DFT results

compound & symmetry & functional & remark & formation energy [eV/atom] & expt. \\
\hline
Nb$_6$CN$_2$ & P$\bar{3}$1m & MS-PBEl & - & -0.78 & - \\
La$_2$YFe$_3$Si$_6$ & C2/m & WC & - & -0.65 & - \\
VMo4 & R-3m & PET-OMAD-S (machine-learned potential) & - & -0.09 & - \\
WMoIrNi & Pmmm & RPA@r²SCAN & - & -0.11 & - \\
BaSr2O3 & Immm & LDA & - & -2.97 & - \\
ScPt$_2$Sn & P6$_3$/mmc & HSE & doubtful: it includes the strain energy of another functional's geometry & -1.13 & - \\
BaAg$_2$Zn & R$\bar{3}$m & MACE-MPA-0 (machine-learned potential) & - & -0.22 & - \\
AuAl & Pnma & HSE & - & -0.41 & AuAl (phase not stated): formation enthalpy = -77.4 kJ/mol (assumed ordered) \\
LaTiSi & P4/nmm & LAK & - & -0.58 & - \\
BaNiSnGe$_2$ & I4mm & WC & doubtful: it includes the strain energy of another functional's geometry & -0.49 & - \\
InScO$_3$ & R32 & r²SCAN & - & -2.81 & - \\
AlB3N3Sb & R3m & r²SCAN & - & -0.23 & - \\